optB88-vdW run on Pt3TiTeSe7 [Cm, #8] finished: volume = 23.4 Å³ per atom
DFT (r2SCAN) run on CsK2CoO2 [I4/mmm, #139], Ba_Cs center, 1 out of 5 finished: lattice constant a = 5.273 Å, lattice constant c = 9.659 Å, mean distance from the doped site to its 2 nearest neighbours = 2.992 Å, change in volume per atom = -0.411 %
hybrid DFT (HSE06) run on CuSbTe [Pnma, #62], Mn_Cu center, 1 out of 8 (remark: doubtful: it includes the strain energy of another functional's geometry) finished: substitution energy = 0.16 eV
PET-MAD-S 1.6+D3(BJ) (machine-learned potential) run on In3Ga3S2Te4 [Cm, #8] finished: energy of formation = -0.50 eV per atom
DFT (r2SCAN) run on ordered Ta0.75Nb0.25Mo [Im-3m, #229] finished: density of states within about 0.4 eV of the Fermi level = 0.740 states/eV per atom, elastic constant C12 = 156.4 GPa, elastic constant C44 = 60.58 GPa, energy of mixing from Ta3Mo5 and Ta3Nb5 in the Im-3m structure = -45.72 meV/atom
DFT (r2SCAN) run on Hf3Ta3NbC7 [I4mm, #107] finished: energy of formation = -0.93 eV per atom
HISS run on Nb2WCrC2 [P4mm, #99] finished: calculated band gap = 0.00 eV
DFT-LDA run on Ga4TeSeS2 [Cm, #8] finished: calculated band gap = 0.79 eV
rVV10 run on ZrTeSe4 [C2/m, #12], V_Zr⁰ center, 36-atom simulation cell, with respect to the elemental phases (remark: doubtful: the cell, or its vacuum, may be too small for this result) finished: defect formation energy = 5.66 eV
MVS run on La2Ru2Al [Immm] finished: density of states within about 0.2 eV of the Fermi level = 0.614 states/eV per atom
SevenNet-l3i5 (machine-learned potential) run on Ba2MgBi2 [C2/c, #15], Na_Mg center, 1 out of 6 finished: substitution energy = 0.26 eV
CAM-B3LYP run on Ta2VO6 [P42/mnm] (remark: not the ground state) finished: calculated widest gap near the Fermi level = 4.572 eV, calculated gap between filled and empty levels = 4.572 eV, largest spin moment on one atom = 2.401 μB